Computed values

cubic TaMn3Ni12 (No. 229) was studied in r2SCAN meta-GGA, where its shear modulus equals 100 GPa and its Young's modulus E equals 257 GPa.
A (001)-oriented surface of orthorhombic SrSnO2 (No. 59) was studied in band alignment (HSE06, as a correction to r2SCAN+rVV10), where its height of the HSE06 conduction band edge above the water reduction level at pH 7 equals 0.07 eV, its OER driving force of photogenerated holes at pH 7 from HSE06 equals 0.48 eV and its limiting overpotential available for splitting neutral water on the most stable crystal face at the HSE06 level equals 0.07 eV.